First-principles data

[optB88-vdW//r2SCAN+rVV10] non-crystalline RuO2 skin on Ru(0001) carrying 3.8 OH groups per nm² (native oxide of ruthenium, modelled), reaction Ru(chd)(CO)3 → RuC9H8O3* (in which its C bonds to the surface's O; Ru(chd)(CO)3 = tricarbonyl(1,3-cyclohexadiene)ruthenium), 1.57 nm² cell (remark: not checked against measurements; its electronic state is in doubt; one patch of a glass that a learned potential made): ΔE_rxn (separated reactants → adsorbed products) = -1.46 eV
[RPBE//r2SCAN+rVV10] TiN(111) with θ(O) = 1 at the next N sites and θ(H) = 1/3 on top of the O, reaction O-H* + MoO2(acac)2 → O-MoO2(acac)* + Hacac (MoO2(acac)2 = bis(acetylacetonato)dioxomolybdenum), 1.62 nm² cell (remark: not checked against measurements; a structure isn't fully relaxed; other bonds change too): ΔE_rxn (separated reactants → adsorbed products) = 1.12 eV, desorption energy of the gaseous by-product = -0.60 eV
[HSE06-D3(BJ)//r2SCAN+rVV10] F-terminated amorphous HfO2 (6.7 F nm⁻²), reaction HfCl4 → HfCl3* + Cl* at a full inhibitor layer of aniline (bound by aniline → aniline*; 3.3 per nm²), less one molecule per cell,, 1.19 nm² cell (remark: not checked against measurements; in the adsorbed product the ligand only bridges to the surface; one patch of a glass that a learned potential made; the slab has a lower form): ΔE_rxn (separated reactants → adsorbed products) = -2.18 eV
[optB88-vdW//r2SCAN+rVV10] clean W(110) surface, reaction WF6 → WF5* + F* at a full inhibitor layer of acetylacetone (enol) (bound by Hacac → C5H7O2* + ½ H2; 2.7 per nm²), less one molecule per cell,, 1.48 nm² cell (remark: not checked against measurements): ΔE_rxn (separated reactants → adsorbed products) = -3.62 eV
[optB88-vdW//r2SCAN+rVV10] clean Co(0001) surface, reaction Ru(acac)2(CO)2 → Ru(acac)2(CO)* + CO* (Ru(acac)2(CO)2 = bis(acetylacetonato)dicarbonylruthenium), 1.47 nm² cell (remark: not checked against measurements): ΔE_rxn (separated reactants → adsorbed products) = -2.80 eV
[optB88-vdW//r2SCAN+rVV10] Si(100)-(2×1), with one H on each dimer atom, carrying the product of MoOF4 → MoOF4* (with new covalent bonds, with further changes of bonds), reaction MoF4(μ-O)* + H2 → MoHF3(μ-O)* + HF, 1.18 nm² cell (remark: not checked against measurements; other bonds change too; the precursor's own reaction is doubtful): ΔE_rxn (separated reactants → adsorbed products) = 0.42 eV, net reaction energy with reactants and products at infinite separation = 0.74 eV, desorption energy of the gaseous by-product = 0.31 eV
[HSE06-D3(BJ)//r2SCAN+rVV10] methylated amorphous SiO2 with 2.8 Si-CH3/nm² and 1.4 OH/nm² (model of SiOCH), reaction [C7H18NO2Si]* + Ru(tmm)(CO)3 → [C7H18NO2Si]Ru(tmm)(CO)2* + CO (Ru(tmm)(CO)3 = tricarbonyl(trimethylenemethane)ruthenium) at a full inhibitor layer of (3-aminopropyl)triethoxysilane (bound by APTES + H* → SiC7H18NO2* + C2H6O; 0.7 per nm²), 1.45 nm² cell (remark: not checked against measurements; one patch of a glass that a learned potential made; the slab may have a lower form): ΔE_rxn (separated reactants → adsorbed products) = 0.14 eV, net reaction energy with reactants and products at infinite separation = 0.34 eV
[rev-vdW-DF2//r2SCAN+rVV10] hydroxylated hexagonal La2O3(0001), with 10.0 OH per nm², reaction O-H* + HfCp(NMe2)3 → O-Hf(NMe2)3* + CpH (HfCp(NMe2)3 = (cyclopentadienyl)tris(dimethylamido)hafnium), 1.20 nm² cell (remark: not checked against measurements; other bonds change too; the slab has a lower form; the surface has many forms, and lower ones may exist): ΔE_rxn (separated reactants → adsorbed products) = -1.04 eV, net reaction energy with reactants and products at infinite separation = -0.69 eV, desorption energy of the gaseous by-product = 0.35 eV
[r2SCAN+rVV10] clean Ru(10-10) surface, reaction MoO2Cl2 → MoO2Cl* + Cl* at a full inhibitor layer of aniline (bound by aniline → C6H6N* + ½ H2; 3.3 per nm²), 0.92 nm² cell (remark: not checked against measurements; r2SCAN+rVV10's magnetism here may be an artefact; the inhibitors move aside, over an unknown barrier): ΔE_rxn (separated reactants → adsorbed products) = -0.39 eV
[ωB97M-V//r2SCAN+rVV10] amorphous Ta2O5 with 4.7 OH per nm², carrying the product of Ru(PhEt)(Et-chd) → RuC8H12* + C8H10* (and then C8H10 leaves to the gas), reaction Ru(Et-chd)* + H2 → Ru(H2)* + Et-chd (with the co-reactant's H-H bond parted), 1.27 nm² cell (remark: not checked against measurements; its electronic state is in doubt; one patch of a glass that a learned potential made; the precursor's own reaction is doubtful; the slab has a lower form): net reaction energy with reactants and products at infinite separation = 0.90 eV
[rev-vdW-DF2//r2SCAN+rVV10] model of the native oxide film on cobalt, wurtzite CoO(0001) with bridging OH at a surface density of 5.7 nm⁻², reaction Ru(tmm)(CO)3 → C7H5O3Ru* + H* (by C-H scission; Ru(tmm)(CO)3 = tricarbonyl(trimethylenemethane)ruthenium) at a full inhibitor layer of ethanol (bound by EtOH + OH* → C2H5O* + H2O; 5.7 per nm²), 1.40 nm² cell (remark: not checked against measurements; the inhibitors move aside, over an unknown barrier; this method nearly closes the oxide's gap): ΔE_rxn (separated reactants → adsorbed products) = 2.68 eV
[r2SCAN+rVV10] wurtzite ZnO(0001) surface hydroxylated with 5.6 OH/nm² at bridging sites, reaction O-H* + HfCl4 → O-HfCl3* + HCl at a full inhibitor layer of aniline (bound by aniline + OH* → C6H6N* + H2O; 4.9 per nm²), less one molecule per cell,, 1.44 nm² cell (remark: not checked against measurements; other bonds change too; the polar slab has an unscreened field; the reference layer relaxed to a lower form): net reaction energy with reactants and products at infinite separation = 0.59 eV
[HSE06-D3(BJ)//r2SCAN+rVV10] a-MoO3 surface (4.1 OH nm⁻²) representing the native oxide of molybdenum, reaction C6H6N* + H2 → aniline + H* at a full inhibitor layer of aniline (bound by aniline + OH* → C6H6N* + H2O; 2.7 per nm²), 1.46 nm² cell (remark: r2SCAN+rVV10 missed its lab check on layers' densities and losses; a structure isn't fully relaxed; one patch of a glass that a learned potential made): net reaction energy with reactants and products at infinite separation = 1.04 eV, desorption energy of the gaseous by-product = 0.67 eV
[HSE06-D3(BJ)//r2SCAN+rVV10] unpassivated, adsorbate-free p(2x2) Ge(100) with asymmetric surface dimers, reaction Ge2H6 → GeH3* + GeH3*, 1.28 nm² cell (remark: not checked against measurements): ΔE_rxn (separated reactants → adsorbed products) = -2.16 eV
[HSE06-D3(BJ)//r2SCAN+rVV10] H-terminated Si0.5Ge0.5(100)-(2×1) (one H per dimer atom), reaction Si-H* + Hf(NEtMe)4 → Si-Hf(NEtMe)3* + HNEtMe (Hf(NEtMe)4 = tetrakis(ethylmethylamido)hafnium), 1.22 nm² cell (remark: not checked against measurements; one random arrangement of the alloy): ΔE_rxn (separated reactants → adsorbed products) = -0.85 eV, net reaction energy with reactants and products at infinite separation = -0.46 eV, E(separated products) − E(separated reactants), with the surface annealed = -0.59 eV, desorption energy of the gaseous by-product = 0.39 eV
[r2SCAN+rVV10] amorphous Al2O3 with 7.2 OH per nm², reaction [C6H5N]H* + ZnEt2 → [C6H5N]ZnEt* + C2H6 (ZnEt2 = diethylzinc) at a full inhibitor layer of aniline (bound by aniline + OH* → C6H6N* + H2O; 4.5 per nm²), less one molecule per cell,, 1.11 nm² cell (remark: not checked against measurements; one patch of a glass that a learned potential made; the slab has a lower form): ΔE_rxn (separated reactants → adsorbed products) = -0.97 eV